bulk diffusion of Sn in Mo by DFT (PBEsol) (remark: the same calculation in r2SCAN missed its lab check) => ΔE_sub of Sn relative to the most stable Sn state there 0.00 eV, energy of substitutional Sn paired with an Mo-site vacancy, relative to the lowest-energy Sn state there 2.34 eV
diffusion of Sn along the Σ11 (113)[1-10] symmetric tilt GB in fcc Ir by DFT (PBEsol) (remark: the same calculation in r2SCAN missed its lab check) => ΔE_sub of Sn relative to the most stable Sn state there 0.00 eV, energy of substitutional Sn paired with an Ir-site vacancy, relative to the lowest-energy Sn state there 0.69 eV
Sn diffusion along the coincidence interface of Cu(111) with bcc Ta(110), 14:10 coincidence cell, rotation angle 10.2°, Ta strained by 3.1% and -2.7% by DFT (PBEsol) (remark: the same calculation in r2SCAN missed its lab check; an idealized interface) => ΔE_sub of Sn relative to the most stable Sn state there 0.00 eV, energy of substitutional Sn paired with an Cu-site vacancy, relative to the lowest-energy Sn state there 0.35 eV
Sn diffusion along the fcc Rh Σ3[1-10](112) STGB by DFT (PBEsol) (remark: the same calculation in r2SCAN missed its lab check) => ΔE_sub of Sn relative to the most stable Sn state there 0.00 eV, energy of substitutional Sn paired with an Rh-site vacancy, relative to the lowest-energy Sn state there 1.17 eV, relative energy of the Sn interstitial or interstitialcy, referenced to the most stable Sn state there 2.85 eV